At the r2SCAN+rVV10 level, orthorhombic Na7O3(OH) (space group Cmc21, #36) shows a shear modulus of 22 GPa and an E of 56 GPa.
At the r2SCAN level, orthorhombic Tl2HfO3 (space group Pnma, #62) shows a bulk elastic modulus of 37 GPa.
At the r2SCANh level, triclinic Cu4Mg8Al3SiSe16 (space group P1, #1) shows a heat of formation of -1.06 eV per atom.
According to r2SCAN+U, hexagonal LuCoO3 (space group P63cm, #185) has a calculated density of 8.00 g/cm^3, an energy above the lowest-energy combination of other phases of 78 meV atom⁻¹ and an electronic DOS g(EF) of 0.03 per eV per atom.